Calculated properties

With HSE06, we obtain for Tl2TiBr6 [P21/c] a calculated VBM–CBM gap of 2.30 eV. With r2SCAN+rVV10, we obtain for monoclinic Lu₂YbTe₄ [Cm, #8] a formation energy from the elements of -1.60 eV atom⁻¹. Calculations on beta-MnO₂ [P4₂/mnm, #136] (transition: Néel) with r2SCAN+U fit to orders yield a θCW (fit to energies of magnetic configurations) of -178 K. Measurements on it find a Curie-Weiss temperature of -783 K (β (rutile), single crystal, Curie-Weiss fit above the Néel temperature, magnetic susceptibility). With r2SCAN, we obtain for orthorhombic LiTcO₅P [Cmme, #67] a total magnetic moment per atom of 0.00 μB/atom.